First-principles data

Sn₇In₆ [R-3m], (0001) slab, 10.1 Å thick film by WC → mean density of states in a window of roughly ±0.2 eV centred on EF 0.532 states/eV per atom
Al₂NiTa [P4/mmm] by HSE06 → mean density of states in a window of roughly ±0.2 eV centred on EF 0.300 states/eV per atom, average electron speed at the Fermi level 6.102 10⁵ m/s
PdPtHfMg [F-43m], (110) slab, 11.4 Å thick film by r2SCAN (remark: doubtful) → mean density of states in a window of roughly ±0.2 eV centred on EF 0.561 states/eV per atom
Sn5Te6 [C2/m], (110) surface, 12.4 Å film by HSE06 → mean density of states in a window of roughly ±0.2 eV centred on EF 0.379 states/eV per atom
AgCaSr [C2/m], (001) slab, 7.2 Å thick film by PBEsol → mean density of states in a window of roughly ±0.2 eV centred on EF 0.967 states/eV per atom
Sn₂Ga₃RhY₃, (10-10)-cut slab, ~12 Å thick, indexed on the ordered crystal's axes, outermost Sn replaced by Ge by optB86b-vdW → mean density of states in a window of roughly ±0.2 eV centred on EF 0.377 states/eV per atom
Ga₄ZrSc [Imm2], (010) slab, 13.1 Å thick film by MVS → mean density of states in a window of roughly ±0.2 eV centred on EF 0.468 states/eV per atom
Ag₅Zr [P4/mmm], (110) slab, 6.2 Å thick film by LDA → mean density of states in a window of roughly ±0.2 eV centred on EF 0.530 states/eV per atom
Sc2Co3Si [P63/mmc], (10-10) surface, 12.9 Å film by LDA → mean density of states in a window of roughly ±0.2 eV centred on EF 0.996 states/eV per atom
Pd₂MgAs [Cmcm] by PBEsol → mean density of states in a window of roughly ±0.2 eV centred on EF 0.350 states/eV per atom
Ni₂Pt₃Co [C2/m], (100) slab, 6.5 Å thick film by PBEsol → mean density of states in a window of roughly ±0.2 eV centred on EF 1.456 states/eV per atom, spin polarisation of the electronic states near the Fermi level -64.04 %, maximum spin magnetic moment on a single atom 2.049 μB
Pt₂Fe₂V, (001)-cut slab, thickness ≈ 8 Å, indexed as {110} in the underlying tetragonal cell by vdW-DF-C09 (remark: doubtful) → mean density of states in a window of roughly ±0.2 eV centred on EF 1.066 states/eV per atom, spin polarisation of the electronic states near the Fermi level -35.91 %, maximum spin magnetic moment on a single atom 2.766 μB